1. Lu2Ni2In (space group P4/mbm), (100) surface, 3.6 Å film: HISS+SOC (remark: doubtful: it includes the strain energy of another functional's geometry) surface energy 1.4 J/m²
2. InSbTe₃ (space group Pnma), two-dimensional (2D) nanosheet, 4 layers thick: r²SCAN+D3(BJ) electron effective mass 0.31 electron masses
3. Al₅Co₂Ta (space group I4/mmm), (100) facet, d_slab = 7.8 Å: PBEsol surface energy 2.3 J/m²
4. BiTeS2O (space group P4/nmm), (100) surface, 11.8 Å film: LDA density of states within about 0.2 eV of the Fermi level 0.286 states/eV per atom
5. A15 Nb₃Te, Br substitutional on Te, 1/16 substitution: HSE06 density of states within about 0.4 eV of the Fermi level 0.445 states/eV per atom
6. GaAlNP (space group Pmc21): MACE-MPA-0 (machine-learned potential) bulk modulus 94 GPa
7. AlBr₄ (space group P-1), neutral interstitial Li, 30 atoms per supercell: PBEsol+D3 calculated widest gap near the Fermi level 0.826 eV, calculated gap between filled and empty levels 0.642 eV
8. D024 TiPt3 (space group P63/mmc), Cd substituting for Pt (site 1 of 2), 1 in 24: r²SCAN+SOC density of states within about 0.4 eV of the Fermi level 0.561 states/eV per atom
9. CrSrLiF₆ (space group P312), neutral F monovacancy, 27-atom supercell, referenced to the pure elements: r2SCAN formation energy 5.4 eV
10. Pt₃Ti₂ (space group Cmcm): HSE06 (remark: doubtful: it includes the strain energy of another functional's geometry) formation energy -1.1 eV per atom
11. GaAl6As6Sb (space group Cm), neutral Al-on-As antisite (site 2 of 6), 42-atom cell: PBEsol (remark: doubtful: the moment doesn't fit the electron count, so bands are partly filled on this k-mesh) calculated widest gap near the Fermi level 0.418 eV, calculated gap between filled and empty levels 0.000 eV
12. Zn₄CdS₂Te₃ (space group R3m): Stillinger-Weber (force field) elastic constant C44 26.35 GPa, Poisson's ratio (Hill average) 0.315, longitudinal speed of sound in a polycrystal 4.704 km/s, transverse speed of sound in a polycrystal 2.445 km/s, elastic Debye temperature 275.3 K